Calculations on a Cl dopant on an As site (Cl_{As}) in cubic GaAs (charge state +2) with GGA-PBEsol yield a d_Cl–Ga (4 nearest Ga) of 2.71 angstrom and a radial force constant k_r between Cl and each of its 4 nearest Ga neighbours of -0.4 eV/Å².